Computed values

formula  space group  theory  remark  formation energy [eV/atom]
CuAg2Al3O6  C2/m  PBEsol  -  -2.08
Sn<sub>2</sub>PbZnP<sub>3</sub>Sb  P1  LAK  doubtful: it includes the strain energy of another functional's geometry  -0.03
TiInPd<sub>2</sub>  P4/mmm  LDA  -  -0.59
Ga<sub>7</sub>Hg  Fm-3m  PET-OMat-S (machine-learned potential)  -  0.06
Sc2CuO4  P4/ncc  SevenNet-0 (machine-learned potential)  not the ground state  -2.66
ZrCuGaAl  Pmmm  PET-MAD-S 1.6 (machine-learned potential)  -  -0.47
MgSrTe<sub>2</sub>  R-3m  PBEsol  -  -1.25
SnZrY  P4/nmm  SevenNet-0 (machine-learned potential)  -  -0.64
PtVSi  P6<sub>3</sub>/mmc  TM  doubtful: it includes the strain energy of another functional's geometry  -0.59
Ni<sub>4</sub>Ta  I4/m  PBEsol  -  -0.27
AlRhTi  P6<sub>3</sub>/mmc  PBEsol  -  -0.78
Cd<sub>2</sub>Rh<sub>3</sub>Nb  P4/mmm  HSE06  -  -0.45
AuLa<sub>2</sub>Si  Amm2  HSE06  -  -0.80
BeZnSi<sub>2</sub>Bi<sub>4</sub>  I-4  r2SCAN  -  0.25
Ir<sub>2</sub>Si  Fm-3m  r2SCAN  -  -0.54
WTaN<sub>2</sub>  Cmc2<sub>1</sub>  r²SCAN+SOC  -  -0.74